Calculated properties

| crystal | symmetry | case | theory | remark | result |
|---|---|---|---|---|---|
| A15 Ta3Au | Pm-3n | -2.4% uniaxial strain along [110] | r2SCAN | - | electronic density of states near the Fermi level (within about 0.2 eV) 1.338 states/eV per atom; total energy per atom referenced to zero strain 4.673 meV per atom; uniaxial stress (tension positive) -3.932 GPa |
| MoNbSe2Te2 | P3m1 | - | BEEF-vdW | - | electronic density of states near the Fermi level (within about 0.2 eV) 0.603 states/eV per atom |
| Ti2Fe3Al | P4/mmm | +2% uniaxial deformation along [001] | WC | - | electronic density of states near the Fermi level (within about 0.2 eV) 0.963 states/eV per atom; total energy per atom referenced to zero strain 3.971 meV per atom; uniaxial stress (tension positive) 5.693 GPa |
| Cr2C (dichromium carbide) | I4/mcm | constrained to the Cr2B lattice | PBEsol | - | electronic density of states near the Fermi level (within about 0.2 eV) 0.879 states/eV per atom |
| La2LuSn2 | Immm | - | OFR2 | - | electronic density of states near the Fermi level (within about 0.2 eV) 0.884 states/eV per atom |
| W3VCrN5 | R3m | at 3 GPa | r2SCAN | not the ground state | electronic density of states near the Fermi level (within about 0.2 eV) 0.494 states/eV per atom; spin polarisation of the electronic states near the Fermi level 34.02 %; maximum site-projected spin moment 2.786 μ_B |
| Pt2Pd3Cu | P4/mmm | +1.6% uniaxial deformation along [100] | WC | - | electronic density of states near the Fermi level (within about 0.2 eV) 1.539 states/eV per atom |
| PbGeAs2 | Fdd2 | - | WC | - | electronic density of states near the Fermi level (within about 0.2 eV) 0.373 states/eV per atom |
| TiNiAl6 | C2/m | at 5 GPa | r2SCAN | - | electronic density of states near the Fermi level (within about 0.2 eV) 0.368 states/eV per atom |
| Re3Se2Te4 | P-6m2 | - | LDA | - | electronic density of states near the Fermi level (within about 0.2 eV) 1.053 states/eV per atom; maximum site-projected spin moment 0.000 μ_B |
| Ru3Pt | Imm2 | on the lattice of Ru3Ni | PBEsol | - | electronic density of states near the Fermi level (within about 0.2 eV) 0.942 states/eV per atom; avg. Fermi velocity v_F 4.351 10⁵ m/s; Hill shear modulus 207.2 GPa; Young's modulus (Voigt–Reuss–Hill average) 543.4 GPa; Poisson's ratio from the Hill-averaged bulk and shear moduli 0.311; v_L (polycrystal) 6.816 km s⁻¹ |
| AgSn2InTe4 | P2/m | +1.5% equibiaxial strain in (100) | r2SCAN | - | electronic density of states near the Fermi level (within about 0.2 eV) 0.379 states/eV per atom; total energy per atom referenced to zero strain 2.430 meV per atom; average in-plane stress (tensile positive) 0.927 GPa |